tetragonal Ga2 Si1 Te1 (I4̄2d, tetragonal) by HSE06 → formation energy per atom -0.21 eV atom⁻¹
cubic B3 Ba4 K1 N6 (Im3̄m, cubic) by r2SCAN → formation energy per atom -1.15 eV atom⁻¹
orthorhombic Hg1 S2 Se1 Zn2 (Cmc2₁, orthorhombic) by r2SCAN+rVV10 → formation energy per atom -0.69 eV atom⁻¹
orthorhombic Al2 Ge4 Ru3 (Cmcm, orthorhombic) by r2SCAN → formation energy per atom -0.33 eV atom⁻¹
tetragonal Ge3 Pr1 Rh1 (I4mm, tetragonal) by r2SCAN → formation energy per atom -0.75 eV atom⁻¹
orthorhombic C1 Sb1 V3 (Cmcm, orthorhombic) by r2SCAN → formation energy per atom -0.36 eV atom⁻¹
trigonal Mg5 P4 Sr1 (P3̄m1, trigonal) by r2SCAN+rVV10 → formation energy per atom -0.96 eV atom⁻¹
Ba4FeTaO8 (Cmmm) by r2SCAN+U → formation energy per atom -2.99 eV atom⁻¹
orthorhombic Ca2 O4 Rh1 (Cmce, orthorhombic) by r2SCAN → formation energy per atom -2.25 eV atom⁻¹
orthorhombic Cu1 Sb1 Se1 (Pnma, orthorhombic) by optB86b-vdW → formation energy per atom -0.09 eV atom⁻¹
tetragonal Al4 Cd1 S1 Sb4 (I4̄, tetragonal) by r2SCAN+rVV10 → formation energy per atom -0.30 eV atom⁻¹
Bi2O2(SO3) (P1) by r2SCAN → formation energy per atom -1.31 eV atom⁻¹
orthorhombic Al7 Dy1 Fe5 (Imm2, orthorhombic) by r2SCAN → formation energy per atom -0.36 eV atom⁻¹
hexagonal Se2 Sn1 Ta1 (P6̄m2, hexagonal) by r2SCAN → formation energy per atom -0.69 eV atom⁻¹
perovskite DyVO₃ by r2SCAN+U → formation energy per atom -3.32 eV atom⁻¹
orthorhombic Ge1 Mn1 Y1 (Pnma, orthorhombic) by r2SCAN → formation energy per atom -0.70 eV atom⁻¹